DFT results

uncovered W(110) compared with OH/NH-terminated β-Si3N4(0001) (6.0 and 6.0 per nm² respectively), initial uptake of tetrakis(dimethylamido)hafnium after the inhibitor acetylacetone (enol) (100 Pa; a layer with a one-molecule gap in each cell wherever it stays), precursor supplied at 10 Pa
functional: transition-state theory on r²SCAN+rVV10 (no better than guessing on published processes)
remark: this method missed its lab check on sticking probabilities; first steps on ideal surfaces, not a film's selectivity; the slab has a lower form; this approach missed its lab check on selectivity; uptake on W(110) is rough
orders of magnitude in uptake-rate ratio, W(110) over hydroxylated Si3N4, at 150 °C: -3.4
orders of magnitude in uptake-rate ratio, W(110) over hydroxylated Si3N4, at 250 °C: -4.8
orders of magnitude in uptake-rate ratio, W(110) over hydroxylated Si3N4, at 350 °C: -5.6